formula; space group; system; functional; result; experiment
InN; P63/mmc; -; GFN1-xTB (tight binding); "G_VRH 28.10 GPa; isotropic Young's modulus in the Voigt–Reuss–Hill (VRH) scheme 77.70 GPa; energy relative to wurtzite 361.1 meV atom⁻¹; Poisson's ratio from the Hill-averaged bulk and shear moduli 0.383"; -
ZrRh; Pm-3m; -; MACE-MPA-0 (machine-learned potential); "G_VRH 30.92 GPa; isotropic Young's modulus in the Voigt–Reuss–Hill (VRH) scheme 87.16 GPa; elastic stiffness constant C11 190.8 GPa; elastic stiffness constant C12 144.8 GPa; elastic stiffness constant C44 37.71 GPa"; -
CdZn4S5; R3m; -; Stillinger-Weber (force field); "G_VRH 29.27 GPa; isotropic Young's modulus in the Voigt–Reuss–Hill (VRH) scheme 78.21 GPa; elastic stiffness constant C11 121.5 GPa; elastic stiffness constant C12 56.41 GPa; elastic stiffness constant C13 58.28 GPa; elastic stiffness constant C33 126.6 GPa"; -
YScAlN3; P3m1; -; r²SCAN; "G_VRH 122.0 GPa; isotropic Young's modulus in the Voigt–Reuss–Hill (VRH) scheme 305.4 GPa; elastic stiffness constant C11 375.4 GPa; elastic stiffness constant C12 137.0 GPa; elastic stiffness constant C13 93.43 GPa"; -
TaPtAl2; I4/mmm; -; PET-OMat-S (machine-learned potential); "G_VRH 21.28 GPa; isotropic Young's modulus in the Voigt–Reuss–Hill (VRH) scheme 61.20 GPa; elastic stiffness constant C11 226.4 GPa; elastic stiffness constant C12 155.7 GPa; elastic stiffness constant C13 155.8 GPa; elastic stiffness constant C33 156.7 GPa"; -
pyrite-type PtSb2; -; -; MACE-MPA-0 (machine-learned potential); "G_VRH 47.11 GPa; isotropic Young's modulus in the Voigt–Reuss–Hill (VRH) scheme 120.9 GPa; elastic stiffness constant C11 172.5 GPa; elastic stiffness constant C12 52.92 GPa; elastic stiffness constant C44 40.14 GPa; Poisson's ratio from the Hill-averaged bulk and shear moduli 0.283"; C11 = 260 GPa (pyrite, single crystal, 298 K, ultrasonic pulse-echo), C12 = 68 GPa (pyrite, single crystal, 298 K, ultrasonic pulse-echo), C44 = 59 GPa (pyrite, single crystal, 298 K, ultrasonic pulse-echo)
WTe2; R3m; -; rVV10; "G_VRH 26.08 GPa; isotropic Young's modulus in the Voigt–Reuss–Hill (VRH) scheme 64.42 GPa; elastic stiffness constant C11 120.7 GPa; elastic stiffness constant C12 26.71 GPa; elastic stiffness constant C13 16.54 GPa"; WTe2 (Pmn21): Young's modulus = 149.1 GPa (monolayer)
SC16 AlAs; -; -; r²SCAN; "G_VRH 50.77 GPa; isotropic Young's modulus in the Voigt–Reuss–Hill (VRH) scheme 123.8 GPa; elastic stiffness constant C11 138.6 GPa; elastic stiffness constant C12 41.15 GPa; elastic stiffness constant C44 52.18 GPa"; AlAs (F-43m): shear modulus = 44 GPa, Young's modulus = 116 GPa
Sr2ZrPbO6; P4/mmm; -; MACE-MPA-0+D3(BJ) (machine-learned potential); "G_VRH 72.14 GPa; isotropic Young's modulus in the Voigt–Reuss–Hill (VRH) scheme 184.1 GPa; elastic stiffness constant C11 229.0 GPa; elastic stiffness constant C12 112.5 GPa; elastic stiffness constant C13 68.48 GPa; elastic stiffness constant C33 275.1 GPa"; -
Sr3ZrOsO7; I4mm; -; SevenNet-0 (machine-learned potential); "G_VRH 55.32 GPa; isotropic Young's modulus in the Voigt–Reuss–Hill (VRH) scheme 145.4 GPa; elastic stiffness constant C11 214.2 GPa; elastic stiffness constant C12 74.08 GPa; elastic stiffness constant C13 90.95 GPa; elastic stiffness constant C33 240.3 GPa"; -
Na3Bi; Fm-3m; -; GGA-PBEsol; "G_VRH 10.08 GPa; isotropic Young's modulus in the Voigt–Reuss–Hill (VRH) scheme 25.94 GPa; elastic stiffness constant C11 23.67 GPa; elastic stiffness constant C12 18.56 GPa; elastic stiffness constant C44 22.79 GPa; Poisson's ratio from the Hill-averaged bulk and shear moduli 0.287"; -
K2MgFeF6; C2/m; -; GGA-PBE; "G_VRH 26.71 GPa; isotropic Young's modulus in the Voigt–Reuss–Hill (VRH) scheme 68.63 GPa; maximum atom-resolved spin moment 3.395 μB; Poisson's ratio from the Hill-averaged bulk and shear moduli 0.285; longitudinal wave velocity of the polycrystalline aggregate 5.267 km s⁻¹; polycrystalline shear wave velocity 2.890 km s⁻¹"; -
Cd2AsI; P3m1; -; AM05; "G_VRH 7.55 GPa; isotropic Young's modulus in the Voigt–Reuss–Hill (VRH) scheme 20.16 GPa; elastic stiffness constant C11 58.96 GPa; elastic stiffness constant C12 34.10 GPa; elastic stiffness constant C13 6.23 GPa; elastic stiffness constant C33 17.84 GPa"; -
ZrMo3N4; P-6m2; ordered P3m1 structure with 6% unlike-atom pairs; PET-MAD-S 1.6 (machine-learned potential); "G_VRH 162.8 GPa; isotropic Young's modulus in the Voigt–Reuss–Hill (VRH) scheme 411.2 GPa; highest Γ-point phonon frequency of the simulation cell 553.3 1/cm; configurational energy (P-3m1 ordering taken as zero) 8.960 meV atom⁻¹; Poisson's ratio from the Hill-averaged bulk and shear moduli 0.263; longitudinal wave velocity of the polycrystalline aggregate 7.700 km s⁻¹"; -
NbWCo4; F-43m; -; PET-OMat-S (machine-learned potential); "G_VRH 116.5 GPa; isotropic Young's modulus in the Voigt–Reuss–Hill (VRH) scheme 298.5 GPa; elastic stiffness constant C11 362.0 GPa; elastic stiffness constant C12 159.2 GPa; elastic stiffness constant C44 127.9 GPa; Poisson's ratio from the Hill-averaged bulk and shear moduli 0.281"; -
AlRhCu2; P4/mmm; -; SevenNet-l3i5 (machine-learned potential); "G_VRH 45.82 GPa; isotropic Young's modulus in the Voigt–Reuss–Hill (VRH) scheme 125.2 GPa; Poisson's ratio from the Hill-averaged bulk and shear moduli 0.367; longitudinal wave velocity of the polycrystalline aggregate 5.164 km s⁻¹; polycrystalline shear wave velocity 2.370 km s⁻¹; ΘD (elastic) 337.5 K"; -
ordered HgS0.6Te0.4; R3m; -; PET-OMat-S (machine-learned potential); "G_VRH 13.75 GPa; isotropic Young's modulus in the Voigt–Reuss–Hill (VRH) scheme 37.01 GPa; elastic stiffness constant C11 57.56 GPa; elastic stiffness constant C12 32.25 GPa; elastic stiffness constant C13 27.41 GPa; elastic stiffness constant C33 71.68 GPa"; -
FeCoNi6; P4/mmm; -; PET-OMat-S (machine-learned potential); "G_VRH 93.33 GPa; isotropic Young's modulus in the Voigt–Reuss–Hill (VRH) scheme 237.6 GPa; elastic stiffness constant C11 249.7 GPa; elastic stiffness constant C12 136.8 GPa; elastic stiffness constant C13 136.3 GPa; elastic stiffness constant C33 249.6 GPa"; -
CaBaHf2O6; P4/mmm; -; GGA-PBE; "G_VRH 91.29 GPa; isotropic Young's modulus in the Voigt–Reuss–Hill (VRH) scheme 230.5 GPa; elastic stiffness constant C11 328.4 GPa; elastic stiffness constant C12 82.95 GPa; elastic stiffness constant C13 75.57 GPa"; -
ordered Ga0.125Al0.875P; Pm; -; GFN1-xTB (tight binding); "G_VRH 37.06 GPa; isotropic Young's modulus in the Voigt–Reuss–Hill (VRH) scheme 93.69 GPa; Poisson's ratio from the Hill-averaged bulk and shear moduli 0.264; empirically predicted hardness HV 5.596 GPa; longitudinal wave velocity of the polycrystalline aggregate 6.889 km s⁻¹; polycrystalline shear wave velocity 3.900 km s⁻¹"; -
GaBP2; R3m; -; PET-OMAD-S (machine-learned potential); "G_VRH 65.10 GPa; isotropic Young's modulus in the Voigt–Reuss–Hill (VRH) scheme 162.7 GPa; elastic stiffness constant C11 189.7 GPa; elastic stiffness constant C12 60.55 GPa; elastic stiffness constant C13 56.99 GPa; elastic stiffness constant C33 254.4 GPa"; -
GePb3C3Sn; Pm; -; PET-MAD-S 1.6 (machine-learned potential); "G_VRH 33.98 GPa; isotropic Young's modulus in the Voigt–Reuss–Hill (VRH) scheme 87.57 GPa"; -
ZnSiO3; Ibam; initially orthorhombic Ibam; GGA-PBE; "G_VRH 30.03 GPa; isotropic Young's modulus in the Voigt–Reuss–Hill (VRH) scheme 83.37 GPa; Poisson's ratio from the Hill-averaged bulk and shear moduli 0.388; longitudinal wave velocity of the polycrystalline aggregate 7.086 km s⁻¹; polycrystalline shear wave velocity 3.032 km s⁻¹"; -
ScInGa2O6; R3; -; GGA-PBEsol; "G_VRH 78.51 GPa; isotropic Young's modulus in the Voigt–Reuss–Hill (VRH) scheme 207.7 GPa; elastic stiffness constant C11 328.0 GPa; elastic stiffness constant C12 164.2 GPa; elastic stiffness constant C13 124.6 GPa"; -